Calculations on Hf2IrRh in Fm-3m with Meep, on r2SCAN yield an image contrast of the mask's dense lines of 96.2 % and a mask's best-focus shift between two pitches of 5.1 nm.

Calculations on Ir2CoGa in Fm-3m with Meep, on r2SCAN yield an image contrast of the mask's dense lines of 98.0 % and a mask's best-focus shift between two pitches of 5.8 nm.

Calculations on B2HfNi2W in Pmn21 with Meep, on r2SCAN yield an image contrast of the mask's dense lines of 96.1 % and a mask's best-focus shift between two pitches of 5.7 nm.

Calculations on TaNbN2 in P-6m2 with Meep, on r2SCAN yield an image contrast of the mask's dense lines of 98.8 % and a mask's best-focus shift between two pitches of 7.9 nm.

Calculations on TaIr2B2 in Cc with Meep, on r2SCAN yield an image contrast of the mask's dense lines of 96.1 % and a mask's best-focus shift between two pitches of 5.7 nm.

Calculations on IrLaSi3 in I4mm with Meep, on r2SCAN yield an image contrast of the mask's dense lines of 94.2 % and a mask's best-focus shift between two pitches of 7.0 nm.

Calculations on Be3Ru in P21/c with Meep, on r2SCAN with the gap of HSE06 yield an image contrast of the mask's dense lines of 93.8 % and a mask's best-focus shift between two pitches of 6.7 nm.

With Meep, on r2SCAN, we obtain for Ir3Ge2Te in Pnma an image contrast of the mask's dense lines of 94.5 % and a mask's best-focus shift between two pitches of 5.4 nm.

With Meep, on r2SCAN, we obtain for HfOTi2 in Cmmm an image contrast of the mask's dense lines of 93.4 % and a mask's best-focus shift between two pitches of 11.2 nm.

With Meep, on r2SCAN, we obtain for CuSe8Ta4 in F-43m an image contrast of the mask's dense lines of 95.5 % and a mask's best-focus shift between two pitches of 5.3 nm.

With Meep, on r2SCAN, we obtain for In2Pt15Sn2Th in P2/m an image contrast of the mask's dense lines of 95.8 % and a mask's best-focus shift between two pitches of 5.3 nm.

With Meep, on r2SCAN, we obtain for Y2CuP2 in P63/mmc an image contrast of the mask's dense lines of 97.6 % and a mask's best-focus shift between two pitches of 6.0 nm.

Calculations on AlCo2Si2 in P-4c2 with Meep, on r2SCAN yield an image contrast of the mask's dense lines of 91.4 % and a mask's best-focus shift between two pitches of 9.3 nm.

With Meep, on r2SCAN, we obtain for MoReSi2 in P-6m2 an image contrast of the mask's dense lines of 96.2 % and a mask's best-focus shift between two pitches of 4.8 nm.

Calculations on PrReOsSi2 in I-4m2 with Meep, on r2SCAN yield an image contrast of the mask's dense lines of 97.0 % and a mask's best-focus shift between two pitches of 5.5 nm.

With Meep, on r2SCAN, we obtain for ScReB4 in Pbam an image contrast of the mask's dense lines of 97.6 % and a mask's best-focus shift between two pitches of 5.6 nm.

With Meep, on r2SCAN, we obtain for B4PrRu4 in P42/n an image contrast of the mask's dense lines of 95.7 % and a mask's best-focus shift between two pitches of 6.2 nm.

With Meep, on r2SCAN, we obtain for BaIrSi3 in I4mm an image contrast of the mask's dense lines of 93.6 % and a mask's best-focus shift between two pitches of 7.6 nm.

Calculations on BReW in P4/mbm with Meep, on r2SCAN yield an image contrast of the mask's dense lines of 95.2 % and a mask's best-focus shift between two pitches of 5.6 nm.

With Meep, on r2SCAN, we obtain for BInIr6Ta in F-43m an image contrast of the mask's dense lines of 95.7 % and a mask's best-focus shift between two pitches of 6.4 nm.

With Meep, on r2SCAN, we obtain for Hf2ReRh in Fm-3m an image contrast of the mask's dense lines of 94.2 % and a mask's best-focus shift between two pitches of 6.1 nm.

With Meep, on r2SCAN, we obtain for beta-GeTa3 an image contrast of the mask's dense lines of 95.8 % and a mask's best-focus shift between two pitches of 5.0 nm.

Calculations on Hg2In4P5Se in Cm with Meep, on r2SCAN+rVV10 yield an image contrast of the mask's dense lines of 92.9 % and a mask's best-focus shift between two pitches of 8.9 nm.

With Meep, on r2SCAN, we obtain for AlSe8Ta4 in F-43m an image contrast of the mask's dense lines of 94.4 % and a mask's best-focus shift between two pitches of 5.0 nm.

With Meep, on r2SCAN, we obtain for Ir2GeTe in Pmc21 an image contrast of the mask's dense lines of 93.8 % and a mask's best-focus shift between two pitches of 5.9 nm.

Calculations on AlB2W2 in P4/mbm with Meep, on r2SCAN+rVV10 yield an image contrast of the mask's dense lines of 98.1 % and a mask's best-focus shift between two pitches of 5.6 nm.

Calculations on WAlB in Cmcm with Meep, on r2SCAN yield an image contrast of the mask's dense lines of 93.1 % and a mask's best-focus shift between two pitches of 5.9 nm.

With Meep, on r2SCAN, we obtain for δ-Al3FeSi2 in Pbcn an image contrast of the mask's dense lines of 90.4 % and a mask's best-focus shift between two pitches of 14.0 nm.

With Meep, on r2SCAN, we obtain for monoclinic Al13Co4 in C2/m an image contrast of the mask's dense lines of 91.3 % and a mask's best-focus shift between two pitches of 13.6 nm.

With Meep, on r2SCAN, we obtain for B4Os4SrTh in F222 an image contrast of the mask's dense lines of 97.1 % and a mask's best-focus shift between two pitches of 5.9 nm.

With Meep, on r2SCAN, we obtain for B2ReRu in P-6m2 an image contrast of the mask's dense lines of 97.9 % and a mask's best-focus shift between two pitches of 5.5 nm.

Calculations on CuIr5Y3 in P-3m1 with Meep, on r2SCAN yield an image contrast of the mask's dense lines of 94.8 % and a mask's best-focus shift between two pitches of 7.2 nm.